First-principles data

crystal  case  theory  remark  defect formation energy at the electrode Fermi level, referenced to O$_{2}$ and N$_{2}$ molecules [eV]
O_N in the TiN(111)–m-HfO$_{2}$(001)–TiN(111) capacitor stack  3.5 Å inside the electrode from interface 1, at a site bonded to 6 Ti, 6.3×10¹³ per cm²  HSE  one site in one model; far spins add noise; not checked against measurements  -1.54